Simulation summary

## diamond cubic Si (space group Fd-3m), Al on Si's site next to Te on Si's site, in its lowest form at each charge
r2SCAN results
transition level above valence band (+1/0): 0.72 eV
pressure coefficient of the transition level's height above the valence band (+1/0): -9 meV/GPa
pressure coefficient of the transition level's depth below the conduction band (+1/0): -8 meV/GPa

## Ge (germanium), (V_Ge + V_Ge) complex, net spin 1 μB at charge -1 and 2 μB at charge -2
HSE06 results
remark: the spin is unsure; a lower electronic state was found; less sure for a partly filled level; depends on the cell's size
transition level above valence band (-1/-2): 0.32 eV
transition level below conduction band (-1/-2): 0.48 eV

## wurtzite AlN (space group P63mc), Zn on Al's site next to Zr on Al's site, in its lowest form at each charge
DD-r2SCAN results
remark: its two charges lie on unlike sites or axes; not checked against measurements
transition level above valence band (0/-1): 5.56 eV
pressure coefficient of the transition level's height above the valence band (0/-1): 9 meV/GPa
pressure coefficient of the transition level's depth below the conduction band (0/-1): 35 meV/GPa

## 1T-hafnium disulfide (space group P3̄m1), Cu_Hf
DD-RSH-CAM results
remark: less sure for a partly filled d or f shell; a charge may not be stable; this method missed its lab check
transition level above valence band (0/-1): 0.24 eV
transition level below conduction band (0/-1): 1.83 eV

## monoclinic hafnium oxide (space group P2₁/c), (C_O + Sn_Hf) complex, on the O site with 4 Hf neighbours at a mean 2.20 Å, net spin 2 μB at charge 0 and 1 μB at charge -1, in a metastable form at charge 0
HSE06 results
remark: one charge is never the lowest (negative U)
transition level above valence band (0/-1): 2.62 eV
transition level below conduction band (0/-1): 3.10 eV

## HfZrO₄ (HZO) (space group Pc), S_O, on the O site with 2 Hf + 1 Zr neighbours at a mean 2.11 Å, net spin 1 μB at charge +3 and 0 μB at charge +2, in a metastable form at charge +3
HSE06 results
remark: one charge is never the lowest (negative U); the host itself traps this carrier about as well
transition level above valence band (+3/+2): 0.49 eV
transition level below conduction band (+3/+2): 5.13 eV

## beta-Ga2O3 (space group C2/m), As on Ga's site, on the Ga site with 4 O neighbours at a mean 1.84 Å, net spin 0 μB at charge +2 and 1 μB at charge +1
HISS results
remark: one charge is never the lowest (negative U); this method missed its lab check
transition level above valence band (+2/+1): 4.47 eV
transition level below conduction band (+2/+1): 0.92 eV

## zinc-blende ZnS (space group F4̄3m), Mnᵢ
DD-RSH-CAM results
remark: a lower state may be missing; less sure for a partly filled d or f shell; this method missed its lab check
transition level above valence band (+2/+1): 3.31 eV
transition level below conduction band (+2/+1): 0.79 eV

## CuAu-type InGaAs₂, (S_As + Hᵢ) complex, an ordered alloy, in its lowest form at each charge
HSE06 results
remark: the pair may not be bound; not checked against measurements
transition level above valence band (+2/0): 0.29 eV
pressure coefficient of the transition level's height above the valence band (+2/0): -33 meV/GPa
pressure coefficient of the transition level's depth below the conduction band (+2/0): 136 meV/GPa

## 4H-silicon carbide (space group P6₃mc), (Sc_Si + Hᵢ) complex, on the quasi-cubic site of Si, net spin 1 μB at charge -1 and 0 μB at charge -2, in a metastable form at charge -1
HSE06 results
remark: one charge is never the lowest (negative U)
transition level above valence band (-1/-2): 1.32 eV
transition level below conduction band (-1/-2): 1.82 eV

## α-alumina (space group R3̄c), (C_O + Si_Al) complex, in its lowest form at each charge
r2SCAN results
remark: not checked against measurements
transition level above valence band (+1/0): 2.34 eV
pressure coefficient of the transition level's height above the valence band (+1/0): 1 meV/GPa
pressure coefficient of the transition level's depth below the conduction band (+1/0): 48 meV/GPa

## rhombohedral lanthanum aluminate, Ti_Al, in its lowest form at each charge
HSE06 results
remark: not checked against measurements
transition level above valence band (+1/0): 4.06 eV

## Ga interstitial in a-LaAlO₃, mean over cells' lowest sites
r2SCAN+rVV10 on r2SCAN geometries results
remark: not checked against measurements; a learned potential made the glass; charge or spin leaves the guest in some cells
transition level above valence band (+1/0): 3.59 eV

## low quartz (silica), (V_Si + Hᵢ) complex, net spin 1 μB at charge 0 and 0 μB at charge -1, in a metastable form at charge -1
HISS results
remark: this method missed its lab check
transition level above valence band (0/-1): 4.68 eV
transition level below conduction band (0/-1): 4.30 eV

## an adatom of Cr on free-standing monolayer phosphorene
HSE06 results
remark: depends on the cell's size; the same atoms are lower as another defect; such values missed their lab check
transition level above valence band (0/-1): 1.80 eV
transition level below conduction band (0/-1): -0.20 eV
transition level relative to the vacuum level (0/-1): -3.66 eV

## rutile titanium dioxide, Pt_Ti, net spin 1 μB at charge -1 and 0 μB at charge -2
DD-r2SCAN results
remark: the spin is unsure; depends on the cell's size
transition level above valence band (-1/-2): 3.11 eV
transition level below conduction band (-1/-2): 0.36 eV